When Cu4AuIn (C2/m) is calculated with MACE-MPA-0 (machine-learned potential), the bulk modulus is 114 GPa. When Cs2NaLi2Br5 (P1) (P1 order) is calculated with PET-OMat-S (machine-learned potential), the bulk modulus is 12 GPa. When InPS2Se2 (P1) is calculated with HSE06 hybrid DFT, the bulk modulus is 18 GPa. We ran r2SCAN meta-GGA on W3Sn (Pm-3n) and found that its bulk modulus is 261 GPa. We ran DFT (PBEsol) on HfV5Cr2 (I4/mmm) and found that its bulk modulus is 191 GPa. We ran PET-MAD-S 1.6 (machine-learned potential) on Ba4Hf3Se10 (I4/mmm) and found that its bulk modulus is 56 GPa. We ran PET-MAD-S 1.6 (machine-learned potential) on Cd2Sn2Sb3P (C2) and found that its bulk modulus is 45 GPa. We ran SevenNet-0 (machine-learned potential) on Ag2Al2STe3 (P1) (ordered P1 structure with 42% unlike-atom pairs) and found that its bulk modulus is 41 GPa. When Au4CoGa (Cmmm) is calculated with MACE-MPA-0 (machine-learned potential), the bulk modulus is 131 GPa. We ran PET-OMat-S (machine-learned potential) on RuAlCo (Pmm2) (remark: not the ground state) and found that its bulk modulus is 200 GPa. When Co6Zn3Al2Ga (Cmmm) is calculated with PET-OMat-S (machine-learned potential), the bulk modulus is 166 GPa. When Ti3VRh4 (I4/mmm) is calculated with PET-OMat-S (machine-learned potential), the bulk modulus is 186 GPa. We ran EAM (force field) on CoPdTi2 (Pm) (remark: doubtful: it relaxed to a cell whose proportions differ from the given one's by over 8%) and found that its bulk modulus is 141 GPa. When AlB2-type BaGa2 is calculated with HSE06 hybrid DFT, the bulk modulus is 39 GPa. When Pd8SbP2 (C2/m) is calculated with DFT (PBEsol), the bulk modulus is 181 GPa. We ran HSE06 hybrid DFT on Sr4Rh3P (Pmm2) and found that its bulk modulus is 48 GPa.